Q: What does TASK give for interstitial oxygen near the interface between amorphous ZrO$_{2}$ and the underlying amorphous Al$_{2}$O$_{3}$ (2.6 Å into the amorphous Al2O3 from interface 2, bonded to 2 Al + 1 O at charge +2, bonded to 3 Al at charge -2) (remark: one site in one model; the glass itself may hold the carrier; the same calculation in HSE06 missed its lab check)?
A: The thermodynamic transition level ε(+2/0) relative to the valence band maximum of amorphous ZrO$_{2}$ is 0.53 eV.